We ran HSE06 + spin-orbit coupling on HgCu2SiTe2S2 (C2, monoclinic) and found that its intrinsic thermopower along the most conductive direction at 600 K is -117 μV/K, its intrinsic thermopower along the most conductive direction at 900 K is -205 μV/K, its intrinsic Seebeck coefficient along the second most conductive axis at 600 K is -460 μV/K, its intrinsic Seebeck coefficient along the second most conductive axis at 900 K is -326 μV/K, its thermopower S at 600 K (undoped, direction of third-highest electrical conductivity) is -658 μV/K and its thermopower S at 900 K (undoped, direction of third-highest electrical conductivity) is -362 μV/K.
We ran r²SCAN + spin-orbit coupling on CoHfAs (Pnma, orthorhombic) (remark: The undoped crystal's own electrons and holes change the coefficient by 10 μV/K or more up to 10²¹ per cm³ at 300 K, up to 10²¹ at 600 K and up to 10²¹ at 900 K, and the second set's often at heavier doping and lower temperature too. Those values, of which some even have their sign reversed, hang on the overlap, and on giving electrons and holes the same relaxation time. r2SCAN can close a real gap. HSE06 gives these bands no gap) and found that its thermoelectric power of the undoped crystal parallel to the c axis at room temperature is -93 μV/K, its thermoelectric power of the undoped crystal parallel to the c axis at 600 K is -80 μV/K and its thermoelectric power of the undoped crystal parallel to the c axis at 900 K is -76 μV/K.
We ran HSE06 + spin-orbit coupling on ZrNiSi (Pnma) and found that its undoped a-axis Seebeck coefficient at room temperature is 18 μV/K, its undoped a-axis Seebeck coefficient at 600 K is 24 μV/K, its undoped a-axis Seebeck coefficient at 900 K is 9 μV/K, its Sb (undoped, 300 K) is -32 μV/K, its Sb (undoped, 600 K) is -35 μV/K and its Sb (undoped, 900 K) is -28 μV/K.
We ran r²SCAN + spin-orbit coupling on PdSb2S4 (P21/c, monoclinic) (remark: The undoped crystal's own electrons and holes change the coefficient by 10 μV/K or more up to 10¹⁹ per cm³ at 900 K, and the second set's often at heavier doping and lower temperature too. Those values hang on the gap, and on giving electrons and holes the same relaxation time. r2SCAN usually makes a gap too narrow. HSE06 gives these bands a gap of 1.40 eV) and found that its Seebeck coefficient α at 600 K without doping is 140 μV/K and its Seebeck coefficient α at 900 K without doping is 94 μV/K.